Computed values

With ωB97M(2) with measured sublimation enthalpies and rev-vdW-DF2's formation energy of the solid, we obtain for the reaction Ni(iPr-dad)2(g) + Al(CH3)3(g) → NiAl(s) + 5 CH3CCH(g) + 4 HCN(g) + 17/2 H2(g) (iPr-dad: 1,4-diisopropyl-1,4-diazabutadiene) (remark: the same calculation in ωB97M-V missed its lab check) a reaction enthalpy at 298 K of 14.94 eV.
Calculations on Ru(CH2CHCHCH2)(CO)3 (g) + 2 N2H4 (g) = Ru (s) + 4 HCN (g) + 3 CO (g) + 5 H2 (g) with CCSD(T) with measured sublimation enthalpies yield a reaction enthalpy at 298 K of 4.05 eV.
With ωB97M-V with measured sublimation enthalpies and rev-vdW-DF2's formation energy of the solid, we obtain for the reaction TiCl4(g) + 5/2 [AlI3]2(g) + 7/2 H2(g) → TiAl(s) + 4 AlClI2(g) + 7 HI(g) (remark: this method missed its lab check) a reaction enthalpy at 298 K of 7.90 eV.
Calculations on the reaction 2 Ni(CO)4(g) + SiH4(g) → Ni2Si(s) + 8 CO(g) + 2 H2(g) with ωB97M(2) with measured sublimation enthalpies and rev-vdW-DF2's formation energy of the solid (remark: the same calculation in ωB97M-V missed its lab check) yield a reaction enthalpy at 298 K of 6.21 eV.
Calculations on the net ALD reaction Co(CO)4(g) + 2 SiH4(g) → CoSi2(s) + 4 H2(g) + 4 CO(g) with ωB97M-V with measured sublimation enthalpies and rev-vdW-DF2's formation energy of the solid (remark: this method missed its lab check) yield a reaction enthalpy at 298 K of -1.69 eV.
With CCSD(T) with measured sublimation enthalpies and rev-vdW-DF2's formation energy of the solid, we obtain for the reaction Ti(CH3)2Cp2(g) + 17/2 [AlH(CH3)2]2(g) → Al3Ti(s) + 2 AlCp(g) + 12 Al(CH3)3(g) + 17/2 H2(g) a reaction enthalpy at 298 K of 7.17 eV.
With ωB97M-V with measured sublimation enthalpies and rev-vdW-DF2's formation energy of the solid, we obtain for the reaction Ti(N(CH3)2)2Cl2(g) + 3 SiH4(g) → TiSi2(s) + 2 CH3NCH2(g) + SiCl2(g) + 7 H2(g) (remark: this method missed its lab check) a reaction enthalpy at 298 K of 2.87 eV.
Calculations on the reaction MoBr4(g) + 2 CH3CH2OH(g) → Mo(s) + 2 CH3CHO(g) + 4 HBr(g) with CCSD(T) with measured sublimation enthalpies yield a reaction enthalpy at 298 K of 1.31 eV.
With ωB97M(2) with measured sublimation enthalpies and rev-vdW-DF2's formation energy of the solid, we obtain for the reaction Mo(N(CH3)2)4(g) + Si2H6(g) → MoSi2(s) + 4 HN(CH3)2(g) + H2(g) (remark: the same calculation in ωB97M-V missed its lab check) a reaction enthalpy at 298 K of -3.97 eV.
Calculations on the reaction Rh(C2H4)2(acac)(g) + 3 NH3(g) → Rh(s) + 2 C2H4(g) + 3 HCN(g) + 2 CO(g) + 13/2 H2(g) (acac: acetylacetonate) with ωB97M(2) with measured sublimation enthalpies (remark: the same calculation in ωB97M-V missed its lab check) yield a reaction enthalpy at 298 K of 7.33 eV.
Calculations on the reaction TaCp(CO)4(g) + 5/3 [AlH(CH3)2]3(g) → Al3Ta(s) + 2 Al(CH3)3(g) + CpH(g) + 4 CO(g) + 4 CH4(g) with ωB97M(2) with measured sublimation enthalpies and rev-vdW-DF2's formation energy of the solid (remark: the same calculation in ωB97M-V missed its lab check) yield a reaction enthalpy at 298 K of 1.50 eV.
With ωB97M(2) with measured sublimation enthalpies and rev-vdW-DF2's formation energy of the solid, we obtain for the reaction Ni(CH2CHCH2)2(g) + SiH3N(CH3)2(g) → NiSi(s) + 2 CH3CHCH2(g) + HN(CH3)2(g) (remark: the same calculation in ωB97M-V missed its lab check) a reaction enthalpy at 298 K of -1.36 eV.
Calculations on the reaction Ru(C6H6)(chd)(g) + 3 [AlH(CH3)2]2(g) → RuAl6(s) + 2 C6H6(g) + 1/2 H2(g) + 5 CH3(g) + 7 CH4(g) (chd: 1,3-cyclohexadiene) with ωB97M-V with measured sublimation enthalpies and rev-vdW-DF2's formation energy of the solid (remark: this method missed its lab check) yield a reaction enthalpy at 298 K of 3.29 eV.
Calculations on the reaction 2 Ru(Me-amd)2(CO)2(g) + 3 SiH2I2(g) → Ru2Si3(s) + 4 CH3NCCH2(g) + 4 HCN(g) + 4 CO(g) + 9 H2(g) + 3 I2(g) (Me-amd: N,N'-dimethylacetamidinate) with ωB97M(2) with measured sublimation enthalpies and rev-vdW-DF2's formation energy of the solid (remark: the same calculation in ωB97M-V missed its lab check) yield a reaction enthalpy at 298 K of 15.99 eV.
Calculations on the reaction IrCl(CO)3(g) + 1/2 SiH4(g) → Ir(s) + 1/2 SiCl2(g) + 3 CO(g) + H2(g) with ωB97M(2) with measured sublimation enthalpies (remark: the same calculation in ωB97M-V missed its lab check) yield a reaction enthalpy at 298 K of 1.79 eV.
With ωB97M(2) with measured sublimation enthalpies and rev-vdW-DF2's formation energy of the solid, we obtain for the reaction Ni(CH2CHCH2)2(g) + 2 SiH3N(CH3)2(g) → NiSi2(s) + 2 CH3CHCH2(g) + 2 CH3NCH2(g) + 3 H2(g) (remark: the same calculation in ωB97M-V missed its lab check) a reaction enthalpy at 298 K of 0.91 eV.
With ωB97M-V with measured sublimation enthalpies and rev-vdW-DF2's formation energy of the solid, we obtain for the reaction 3 Mo(CO)6(g) + SiH3CH3(g) → Mo3Si(s) + 18 CO(g) + H2(g) + CH4(g) (remark: this method missed its lab check) a reaction enthalpy at 298 K of 4.89 eV.
With ωB97M-V with measured sublimation enthalpies, we obtain for the balanced reaction TaCl5(g) + 5 Al(CH3)3(g) ⟶ Ta(s) + 5 CH3(g) + 5 Al(CH3)2Cl(g) (remark: this method missed its lab check) a reaction enthalpy at 298 K of 5.85 eV.
Calculations on the reaction CoCp2(g) + AlH(CH3)2(g) → CoAl(s) + 4 CH3CCH(g) + 1/2 H2(g) with ωB97M-V with measured sublimation enthalpies and rev-vdW-DF2's formation energy of the solid (remark: this method missed its lab check) yield a reaction enthalpy at 298 K of 3.20 eV.
With ωB97M-V with measured sublimation enthalpies and rev-vdW-DF2's formation energy of the solid, we obtain for the reaction Pt(MeCp)(CH3)3(g) + 1/3 Si3H8(g) → PtSi(s) + cyclo[C(CH2)CHCHCHCH](g) + 3/2 C2H4(g) + 10/3 H2(g) (remark: this method missed its lab check) a reaction enthalpy at 298 K of -0.71 eV.
With CCSD(T) with measured sublimation enthalpies and rev-vdW-DF2's formation energy of the solid, we obtain for the reaction Ta((CH3)3CN)(N(CH3)2)3(g) + 2/3 Si3H8(g) → TaSi2(s) + CH3C(CH2)CH3(g) + 2 CH3NCH2(g) + 2 HCN(g) + 37/6 H2(g) a reaction enthalpy at 298 K of 4.79 eV.
Calculations on the reaction 3 Rh(acac)(CO)2(g) + 8 SiH3Cl(g) → Rh3Si4(s) + 3 CH3CCH(g) + 4 SiCl2(g) + 3 CH2CO(g) + 6 CO(g) + 21/2 H2(g) + 3 H2O(g) (acac: acetylacetonate) with ωB97M(2) with measured sublimation enthalpies and rev-vdW-DF2's formation energy of the solid (remark: the same calculation in ωB97M-V missed its lab check) yield a reaction enthalpy at 298 K of 10.87 eV.
Calculations on the reaction W((CH3)3CN)2(N(CH3)2)2(g) + 2 SiH4(g) → WSi2(s) + 2 CH3C(CH2)CH3(g) + 2 CH3NCH2(g) + 3 H2(g) + 2 NH3(g) with ωB97M-V with measured sublimation enthalpies and rev-vdW-DF2's formation energy of the solid (remark: this method missed its lab check) yield a reaction enthalpy at 298 K of 0.39 eV.
With ωB97M-V with measured sublimation enthalpies and rev-vdW-DF2's formation energy of the solid, we obtain for the reaction 4 Al(CH3)3(g) + RhCl3(g) → RhAl(s) + 3 Al(CH3)2Cl(g) + 6 CH3(g) (remark: this method missed its lab check) a reaction enthalpy at 298 K of 1.18 eV.
Calculations on the reaction 6 AlH3(N(CH3)3)(g) + 1/2 [ScI3]2(g) → Al3Sc(s) + 3 AlI(g) + 6 N(CH3)3(g) + 9 H2(g) with ωB97M-V with measured sublimation enthalpies and rev-vdW-DF2's formation energy of the solid (remark: this method missed its lab check) yield a reaction enthalpy at 298 K of 5.14 eV.
With ωB97M(2) with measured sublimation enthalpies and rev-vdW-DF2's formation energy of the solid, we obtain for the reaction 3 IrCl(CO)3(g) + 13/6 Si3H8(g) → Ir3Si5(s) + 3/2 SiCl2(g) + 9 CO(g) + 26/3 H2(g) (remark: the same calculation in ωB97M-V missed its lab check) a reaction enthalpy at 298 K of -1.13 eV.